Y2ScInN4 (I4/mmm), +2% biaxial strain in the (110) plane, other dimensions held
functional: GGA-PBE
mean distance to the nearest neighbour: 2.358 Å
shortest distance from In to its first shell of neighbours: 2.408 Å
longest distance from In to its first shell of neighbours: 2.620 Å

Mn6AlGaC2 (Fm-3m), +1.6% [111] uniaxial strain, lateral dimensions fixed
functional: GGA-PBE
mean distance to the nearest neighbour: 2.072 Å
shortest distance from Al to its first shell of neighbours: 2.695 Å
longest distance from Al to its first shell of neighbours: 2.724 Å

CrWVO6 (P-42_1m), +2.4% biaxial (001) strain at constant perpendicular cell length
functional: GGA-PBEsol
mean distance to the nearest neighbour: 1.960 Å
shortest distance from W to its first shell of neighbours: 1.933 Å
longest distance from W to its first shell of neighbours: 1.987 Å

GeC3Si6 (Cm), +2% biaxial (001) strain at constant perpendicular cell length
functional: GGA-PBEsol
mean distance to the nearest neighbour: 1.920 Å
shortest distance from C to its first shell of neighbours: 1.595 Å
longest distance from C to its first shell of neighbours: 2.060 Å

TiVGa5 (Pmc21), +2% biaxial strain in the (010) plane, other dimensions held
functional: r²SCAN
mean distance to the nearest neighbour: 2.686 Å
shortest distance from V to its first shell of neighbours: 2.666 Å
longest distance from V to its first shell of neighbours: 2.800 Å

ZrMo2O8, atomically thin sheet, isotropic in-plane strain of +2%
functional: r²SCAN
mean distance to the nearest neighbour: 1.788 Å
height between the outermost atoms: 6.779 Å
shortest distance from Mo to its first shell of neighbours: 1.682 Å
longest distance from Mo to its first shell of neighbours: 1.807 Å

ordered PbS0.8Se0.2 (R-3m), +1.6% [1-100] uniaxial strain, lateral dimensions fixed
functional: GGA-PBE
mean distance to the nearest neighbour: 3.023 Å
shortest distance from Se to its first shell of neighbours: 3.097 Å
longest distance from Se to its first shell of neighbours: 3.112 Å

NbMo2S3Se3, atomically thin sheet, isotropic in-plane strain of +2%
functional: GGA-PBE
mean distance to the nearest neighbour: 2.474 Å
height between the outermost atoms: 3.446 Å
shortest distance from S to its first shell of neighbours: 2.409 Å
longest distance from S to its first shell of neighbours: 2.483 Å